Computed values

Within SCAN, the (010) surface of AcLaS4 [Cm] (7.7 Å film) is found to have a VBM depth below vacuum of 4.53 eV.
The (10-10) surface of KRhSe2 [P-3m1] (9.9 Å film) was studied in WC (remark: doubtful: it includes the strain energy of another functional's geometry), where its E_surf equals 0.61 J/m^2.
Ag substituting for Zn (site 4 of 5) in 15R-ZnS [R3m] (1 in 15) was studied in HSE06 hybrid DFT (remark: doubtful: a missing or small moment may come from starting with too little spin, or none), where its theoretical largest Eg near the Fermi energy equals 2.968 eV and its theoretical E_LUMO − E_HOMO equals 0.000 eV. As measured, undoped ZnS (zincblende, F-43m) has a band gap of 3.66 eV (300 K).
Within GGA-PBEsol, rock-salt ScSe [Fm-3m] is found to have a theoretical band gap of 0.00 eV.